Q: What does DFT (PBEsol) give for Ca2HfZrO6 (P4/mmm)?
A: The volume per atom is 13.6 Å^3/atom.

Task: estimate the PET-OMat-S (machine-learned potential) result for orthorhombic AlGeInLa2Si (Imm2) (uniaxial strain ε = +1.5% along [100]).
Answer: volume per atom 24.9 Å^3/atom